CaLi5 (P6/mmm) / LDA / atomic volume: 22.3 A^3/atom